Computed values

gaseous Co(EtCp)F, name: (ethylcyclopentadienyl)fluorocobalt / binary-encounter-Bethe (BEB) theory on G0W0 levels//ωB97X-D3(BJ) (remark: not checked against measurements) / total EI cross section (70 eV) 20.9 Å² / total EI cross section (100 eV) 21.0 Å² / total EI cross section (200 eV) 17.7 Å² / total EI cross section (500 eV) 11.0 Å² / total EI cross section (1000 eV) 6.83 Å²
gaseous SnS2, name: tin disulfide / binary-encounter-Bethe (BEB) theory on G0W0 levels//ωB97X-D3(BJ) (remark: not checked against measurements) / total EI cross section (70 eV) 12.0 Å² / total EI cross section (100 eV) 10.9 Å² / total EI cross section (200 eV) 7.90 Å² / total EI cross section (500 eV) 4.31 Å² / total EI cross section (1000 eV) 2.53 Å²
gaseous PdBr, name: palladium monobromide / binary-encounter-Bethe (BEB) theory on G0W0 levels//ωB97X-D3(BJ) (remark: not checked against measurements) / total EI cross section (70 eV) 11.2 Å² / total EI cross section (100 eV) 10.8 Å² / total EI cross section (200 eV) 8.55 Å² / total EI cross section (500 eV) 5.07 Å² / total EI cross section (1000 eV) 3.09 Å²
gaseous GeMe(NH2), name: amido(methyl)germanium / binary-encounter-Bethe (BEB) theory on G0W0 levels//ωB97X-D3(BJ) (remark: not checked against measurements) / total EI cross section (70 eV) 10.1 Å² / total EI cross section (100 eV) 9.58 Å² / total EI cross section (200 eV) 7.31 Å² / total EI cross section (500 eV) 4.16 Å² / total EI cross section (1000 eV) 2.49 Å²
gaseous Mo(NH2)3, name: triamidomolybdenum / binary-encounter-Bethe (BEB) theory on G0W0 levels//ωB97X-D3(BJ) (remark: not checked against measurements) / total EI cross section (70 eV) 15.5 Å² / total EI cross section (100 eV) 15.0 Å² / total EI cross section (200 eV) 12.0 Å² / total EI cross section (500 eV) 7.04 Å² / total EI cross section (1000 eV) 4.27 Å²
gaseous ZnH(SiH3), name: hydrido(silyl)zinc / binary-encounter-Bethe (BEB) theory on G0W0 levels//ωB97X-D3(BJ) (remark: not checked against measurements) / total EI cross section (70 eV) 8.24 Å² / total EI cross section (100 eV) 7.87 Å² / total EI cross section (200 eV) 6.34 Å² / total EI cross section (500 eV) 3.96 Å² / total EI cross section (1000 eV) 2.52 Å²
gaseous SeI, name: selenium monoiodide / binary-encounter-Bethe (BEB) theory on G0W0 levels//ωB97X-D3(BJ) (remark: not checked against measurements) / total EI cross section (70 eV) 9.90 Å² / total EI cross section (100 eV) 8.98 Å² / total EI cross section (200 eV) 6.44 Å² / total EI cross section (500 eV) 3.50 Å² / total EI cross section (1000 eV) 2.05 Å²
gaseous Pt(O2CH), name: (formato)platinum / binary-encounter-Bethe (BEB) theory on G0W0 levels//ωB97X-D3(BJ) (remark: not checked against measurements) / total EI cross section (70 eV) 13.0 Å² / total EI cross section (100 eV) 12.9 Å² / total EI cross section (200 eV) 10.7 Å² / total EI cross section (500 eV) 6.52 Å² / total EI cross section (1000 eV) 4.01 Å²
gaseous Ge(SiH3)4, name: tetrakis(silyl)germane / binary-encounter-Bethe (BEB) theory on G0W0 levels//ωB97X-D3(BJ) (remark: not checked against measurements) / total EI cross section (70 eV) 22.7 Å² / total EI cross section (100 eV) 20.7 Å² / total EI cross section (200 eV) 15.0 Å² / total EI cross section (500 eV) 8.19 Å² / total EI cross section (1000 eV) 4.81 Å²
gaseous TiHCl2, name: dichlorohydridotitanium / binary-encounter-Bethe (BEB) theory on G0W0 levels//ωB97X-D3(BJ) (remark: not checked against measurements) / total EI cross section (70 eV) 10.8 Å² / total EI cross section (100 eV) 10.4 Å² / total EI cross section (200 eV) 8.18 Å² / total EI cross section (500 eV) 4.76 Å² / total EI cross section (1000 eV) 2.88 Å²
gaseous Rh(hfac), name: (hexafluoroacetylacetonato)rhodium / binary-encounter-Bethe (BEB) theory on G0W0 levels//ωB97X-D3(BJ) (remark: not checked against measurements; a ground state's spin is unsure) / total EI cross section (70 eV) 24.1 Å² / total EI cross section (100 eV) 25.0 Å² / total EI cross section (200 eV) 22.0 Å² / total EI cross section (500 eV) 14.1 Å² / total EI cross section (1000 eV) 8.87 Å²
gaseous SiH2Et, name: ethyldihydridosilicon / binary-encounter-Bethe (BEB) theory on G0W0 levels//ωB97X-D3(BJ) (remark: not checked against measurements) / total EI cross section (70 eV) 10.5 Å² / total EI cross section (100 eV) 9.96 Å² / total EI cross section (200 eV) 7.55 Å² / total EI cross section (500 eV) 4.27 Å² / total EI cross section (1000 eV) 2.55 Å²
gaseous WF2Cl, name: chlorodifluorotungsten / binary-encounter-Bethe (BEB) theory on G0W0 levels//ωB97X-D3(BJ) (remark: not checked against measurements) / total EI cross section (70 eV) 10.6 Å² / total EI cross section (100 eV) 10.6 Å² / total EI cross section (200 eV) 8.84 Å² / total EI cross section (500 eV) 5.44 Å² / total EI cross section (1000 eV) 3.37 Å²
gaseous ReO2(NH2), name: amidodioxorhenium / binary-encounter-Bethe (BEB) theory on G0W0 levels//ωB97X-D3(BJ) (remark: not checked against measurements) / total EI cross section (70 eV) 10.7 Å² / total EI cross section (100 eV) 10.7 Å² / total EI cross section (200 eV) 8.96 Å² / total EI cross section (500 eV) 5.49 Å² / total EI cross section (1000 eV) 3.39 Å²
gaseous Sb(vinyl)Cl2, name: dichloro(vinyl)antimony / binary-encounter-Bethe (BEB) theory on G0W0 levels//ωB97X-D3(BJ) (remark: not checked against measurements) / total EI cross section (70 eV) 16.5 Å² / total EI cross section (100 eV) 15.6 Å² / total EI cross section (200 eV) 11.9 Å² / total EI cross section (500 eV) 6.71 Å² / total EI cross section (1000 eV) 4.00 Å²
gaseous ZnEt(tBu), name: (tert-butyl)(ethyl)zinc / binary-encounter-Bethe (BEB) theory on G0W0 levels//ωB97X-D3(BJ) (remark: not checked against measurements) / total EI cross section (70 eV) 21.2 Å² / total EI cross section (100 eV) 20.8 Å² / total EI cross section (200 eV) 16.8 Å² / total EI cross section (500 eV) 10.2 Å² / total EI cross section (1000 eV) 6.33 Å²
gaseous SrBr2, name: strontium dibromide / binary-encounter-Bethe (BEB) theory on G0W0 levels//ωB97X-D3(BJ) (remark: not checked against measurements) / total EI cross section (70 eV) 13.2 Å² / total EI cross section (100 eV) 11.9 Å² / total EI cross section (200 eV) 8.55 Å² / total EI cross section (500 eV) 4.64 Å² / total EI cross section (1000 eV) 2.72 Å²